Computed values

| crystal | case | method | substitution energy [eV] |
|---|---|---|---|
| L12 TaCo3 | Ag_Co center, substitution level 1/24 | BEEF-vdW | 1.79 |